DFT results

According to revTPSS, LaBiAl$_2$O$_6$ in P$\bar{3}$m1 has an electron effective mass of 0.44 m_e.